Calculated properties

AlH3(N(CH3)3)(ads) on Ru(0001) at a preadsorbed Cl coverage of 5.9 nm⁻², 1.02 nm² cell
functional: RPBE//rev-vdW-DF2
remark: the same calculation in rev-vdW-DF2 missed its lab check on clean surfaces; it may split as it lands
change in adsorption energy relative to the clean surface (positive = weaker binding): 0.90 eV

gaseous BH2I, name: iodoborane
functional: binary-encounter-Bethe (BEB) theory on G0W0 levels//ωB97X-D3(BJ)
remark: not checked against measurements
electron ionization (EI) cross-section peak energy: 57 eV

β-Si3N4(0001) with 6.0 NH2 and 6.0 NH per nm², band of the free N-H stretch of hydrogen-bonded NH2 bonded to Hf and Si (one mode per cell) at the reacting site after the step N-HfCl2(NH2)* + NH3 → N-HfCl(NH2)2* + HCl (earlier: HfCl4 binds at N-H and loses Cl as HCl, then NH3 replaces the grafted group's Cl with NH2, releasing HCl), 1.5 nm² cell
functional: PBEsol
remark: the product may have lower forms
d_avg of the bonds involved in the stretching mode: 1.029 angstrom

H interstitial in amorphous Al-Sn-Zn-O (Al:Sn:Zn = 1:2:4), mean over sites
functional: r2SCAN
remark: a learned potential made the glass; not checked against measurements; in r2SCAN it would probably ionise first at some sites
min. hopping barrier (single hop), H moving among metals, charge state -1: 0.70 eV